{"compound": "pristine TiN(100)", "system": "RuO4 adsorbed on a full inhibitor layer of hexanethiol (bound by HexSH → C6H13S* + ½ H2; 5.6 per nm²), 10 Pa gas pressure, 1.78 nm² cell", "method": "transition-state theory on rev-vdW-DF2//r2SCAN+rVV10", "remark": "not checked against measurements; with estimated vibrations", "log₁₀ of the equilibrium fractional surface coverage of the undissociated molecule at 250 °C, reactions excluded": -8.1}
{"compound": "methylated amorphous SiO2 (a model of SiOCH), with 2.8 Si-CH3 and 1.4 OH per nm², carrying the product of O-H* + CoCp2 → O-Co(C5H5)* + CpH", "system": "H2 adsorbed, surface cell area 1.45 nm²", "method": "ωB97M-V//r2SCAN+rVV10", "remark": "not checked against measurements; one patch of a glass that a learned potential made; the precursor's own reaction is doubtful; the slab may have a lower form", "molecular ΔE_ads (negative for binding) [eV]": 0.21}
{"compound": "amorphous HfO2 slab terminated by 6.7 F per nm²", "system": "reaction Ru(tmm)(CO)3 → Ru(tmm)(CO)2* + CO (Ru(tmm)(CO)3 = tricarbonyl(trimethylenemethane)ruthenium) at a full inhibitor layer of butanethiol (bound by BuSH + F* → C4H9S* + HF; 4.2 per nm²), less one molecule per cell,, surface cell area 1.19 nm²", "method": "r2SCAN+rVV10", "remark": "not checked against measurements; one patch of a glass that a learned potential made; the slab has a lower form", "TS energy relative to separated reactants [eV]": 1.14, "activation energy from the adsorbed state [eV]": 1.92, "ΔETS = ETS(with inhibitor) − ETS(without inhibitor), best site on each surface [eV]": 0.51, "reaction energy from the separated reactants to the adsorbed products [eV]": 0.96, "E(separated products) − E(separated reactants) [eV]": 0.97}
{"compound": "bare Cu(111) surface", "system": "reaction [C6H6N]* + Hf(MeCp)2Me2 → Me* + [C6H6N]Hf(MeCp)2Me (Hf(MeCp)2Me2 = dimethylbis(methylcyclopentadienyl)hafnium) at a full inhibitor layer of aniline (bound by aniline → C6H6N* + ½ H2; 5.4 per nm²), less one molecule per cell,, 10 Pa gas pressure, 1.48 nm² cell", "method": "transition-state theory on rev-vdW-DF2//r2SCAN+rVV10", "remark": "not checked against measurements; a surface atom is drawn up, over an unknown barrier; with estimated vibrations", "−kB d ln k_des/d(1/T) of the gaseous product at 250 °C [eV]": 0.99, "log10 of the desorption rate constant of the gaseous product in s⁻¹ at 250 °C": 9.5}
{"compound": "Ru(0001), with a quarter layer of O in hcp hollows (2×2)", "system": "reaction Ru(EtCp)2 → C14H17Ru* + H* (by C-H scission, on the surface's metal atoms; Ru(EtCp)2 = bis(ethylcyclopentadienyl)ruthenium) at a full inhibitor layer of butanethiol (bound by BuSH → C4H9S* + ½ H2; 5.7 per nm²), less one molecule per cell,, 1.76 nm² cell", "method": "r2SCAN+rVV10", "remark": "an unconfirmed saddle; the reference layer relaxed to a lower form", "reacting C–H bond distance at the saddle point [Å]": 1.70, "reacting H–Ru bond distance at the saddle point [Å]": 2.14, "reacting C–Ru bond distance at the saddle point [Å]": 2.33}
{"compound": "Cl- and NH-capped β-Si3N4(0001) (6.0 and 6.0 sites/nm², respectively)", "system": "reaction Cl* + MoF6 → F* + MoF5Cl, surface cell area 1.50 nm²", "method": "r2SCAN+rVV10", "transition-state Bader charge of the reacting Si atom [e]": 3.15, "transition-state Bader charge of the reacting Cl atom [e]": -0.55, "transition-state Bader charge of the reacting Mo atom [e]": 3.11, "transition-state Bader charge of the reacting F atom [e]": -0.77}
{"compound": "bare W(110) surface", "system": "reaction C2H5S2* → C2H5S* + S* at a full inhibitor layer of 1,2-ethanedithiol (bound by ethanedithiol → C2H5S2* + ½ H2; 3.4 per nm²), surface cell area 1.48 nm²", "method": "r2SCAN+rVV10", "remark": "this method missed its lab check on layers' densities and losses; the products may lie far above their lowest places", "ΔEr (products adsorbed on the surface) [eV]": -0.81}